At the r2SCAN level, a free-standing 0.62 nm thick (111) film of NiSi2 (Fm-3m) (6 atomic layers, both faces Si-terminated and cut 0.78 Å above the next Ni layer, with 8 F atoms/nm² adsorbed in an ordered layer on the top face, 300 K, current along [10-1]) (remark: not checked against measurements) shows a ballistic conductance per unit width G/W of 5.62 G₀/nm, an area-specific ballistic conductance G_bal/A of 0.700 ×10¹⁵ S/m², a ballistic conductance per unit area relative to bulk of 1.27 and a relative conductivity σ/σ_bulk (constant-τ approximation, same τ for both) of 1.30.